Simulation summary

| compound | space group | functional | result |
|---|---|---|---|
| C14H12CuN8S2 | C2/c, #15 | r2SCAN+rVV10 shifted to the HSE06 gap | refractive index at 24° from [001] at a wavelength of 589 nm 1.67; n(589 nm) at 36° from the a axis 1.81; refractive index along the b axis at 589 nm 1.94 |
| Ba2CdBi2 | Cmc21, #36 | r2SCAN+rVV10 | bulk/shear modulus ratio 1.85; longitudinal acoustic velocity 2.75 km s⁻¹; transverse sound velocity 1.54 km s⁻¹; average elastic wave velocity v_m 1.72 km s⁻¹; Debye temperature θ_D 150 K; minimal lattice thermal conductivity (k_min) 0.28 W/m-K |